DFT results

- Ta2N in P-31m, Ca on Ta's site, rich limits set by the pure elements or spontaneous vacancies, ignoring other compounds: optB86b-vdW on r2SCAN geometries (remark: not checked against measurements) solution energy (Ta-rich, Ca from bulk Ca) 1.31 eV, solution energy (N-rich, Ca from bulk Ca) -0.24 eV
- transition state for gas-phase ligand exchange between RuCl4 and SiH2I2 to give RuCl3I and SiH2ClI, via the spin-singlet route: ωB97X-D3(BJ) Si-Cl distance (forming bond) 2.30 Å, Si-Cl Mayer bond order (forming bond) 0.65
- A-La2O3, complex of a substitutional germanium impurity at the lanthanum site and a substitutional yttrium impurity at the lanthanum site, charge 0, spin 1/2, about Cs symmetry, nucleus: O with 1 Ge at 1.93 Å and 3 La at 2.51 to 2.53 Å, 1.93 Å from the atom with the most spin, mean of 2 alike: HSE (remark: this charge is never the stable one) principal ¹⁷O hyperfine value (smallest in size) -81.4 MHz, principal ¹⁷O hyperfine value (middle in size) -81.9 MHz, principal ¹⁷O hyperfine value (largest in size) -141 MHz, core-polarization part of the isotropic ¹⁷O hyperfine coupling 15.5 MHz
- amorphous indium zinc oxide with an atomic In:Zn ratio of 1:3, O atom (bonded to 1 In and 3 Zn; 2.69 Å from the defect) at interstitial H (charge +1; as a hydroxyl; nearest metals Zn at 2.3 Å, Zn at 2.5 Å, Zn at 2.5 Å, Zn at 2.5 Å and In at 2.6 Å): LAK on r2SCAN geometries (remark: such values missed their lab check; a learned potential made the glass) quadrupole coupling C_Q of ¹⁷O 3.01 MHz
- MeCpH adsorbed on Al-terminated D023-ZrAl3(110), MeCpH: 1-methylcyclopentadiene: detailed balance with unit sticking on rev-vdW-DF2 (remark: this method missed its lab check on binding energies) log10 of the desorption rate constant in s⁻¹ (200 °C) 6.3, log10 of the desorption rate constant in s⁻¹ (300 °C) 8.3, log10 of the desorption rate constant in s⁻¹ (400 °C) 9.7
- amorphous oxide with a metal composition of In:Ga:Zn = 1:2:1, O atom (neighbours Ga at 1.85 Å (which has 4 O), Ga at 1.88 Å (4 O), Zn at 2.05 Å (5 O); 2.89 Å from the defect) at an O vacancy with one H 3.7 Å away (charge 0; as H on metal; the missing O was bonded to 1 In and 2 Ga; the metals nearest to the vacant site are In at 1.7 Å, Ga at 1.8 Å, In at 2.7 Å, Ga at 2.8 Å and Ga at 3.2 Å): HSE06 on r2SCAN geometries (remark: not checked against measurements; a learned potential made the glass; it may ionize in a larger cell; this form is never the stable one in HSE06) isotropic ¹⁷O hyperfine coupling -101 MHz, principal ¹⁷O hyperfine value (smallest in size) -90.0 MHz, principal ¹⁷O hyperfine value (middle in size) -90.0 MHz, principal ¹⁷O hyperfine value (largest in size) -124 MHz
- reaction Al(CH3)2(Cp)* → Al(CH3)2* + (Cp)* on Al-terminated θ-CuAl2(001): harmonic transition-state theory on r2SCAN+rVV10//rev-vdW-DF2 (remark: the same calculation in rev-vdW-DF2 missed its lab check on barriers; an adsorbate's ring lies on the surface, and has nearly left its metal; DFT didn't follow the whole path) log10 of the forward rate constant in s⁻¹ (200 °C) 10.0, log10 of the forward rate constant in s⁻¹ (300 °C) 10.5, log10 of the forward rate constant in s⁻¹ (400 °C) 10.8
- gas-phase adduct of Pt(OH)Cl(CO)2 with H2O preceding protonolysis to Pt(OH)2(CO)2 and HCl, total electron spin 0: ωB97X-D3(BJ) Pt-Cl distance (bond that the reaction breaks) 2.28 Å, Pt-Cl Mayer bond order (bond that the reaction breaks) 0.80, H-O distance (bond that the reaction breaks) 0.98 Å, H-O Mayer bond order (bond that the reaction breaks) 0.96, Pt-O distance (bond that the reaction forms) 3.36 Å, Pt-O Mayer bond order (bond that the reaction forms) 0.02